{"compound": "Au1 Ga5 Sr2", "space_group": "Cmcm, #63", "method": "r2SCAN", "field gradient Vzz (Au) [×10²¹ V/m²]": 38.3, "field gradient's asymmetry (Au)": 0.22, "quadrupole coupling size (Au) [MHz]": 507, "highest NQR line (Au) [MHz]": 255}
{"compound": "Au1 Ba2 Ga2", "space_group": "C2/c, #15", "method": "r2SCAN", "field gradient Vzz (Au) [×10²¹ V/m²]": 20.0, "field gradient's asymmetry (Au)": 0.69}
{"compound": "Au1 Ga1 Nb1", "space_group": "P21/m, #11", "method": "r2SCAN", "field gradient Vzz (Au) [×10²¹ V/m²]": 3.33, "field gradient's asymmetry (Au)": 0.06}
{"compound": "Au1 Sn3 Te2", "space_group": "I4/mmm, #139", "method": "r²SCAN+rVV10", "field gradient Vzz (Au) [×10²¹ V/m²]": -11.9, "field gradient's asymmetry (Au)": 0.00, "quadrupole coupling size (Au) [MHz]": 157, "highest NQR line (Au) [MHz]": 78.4}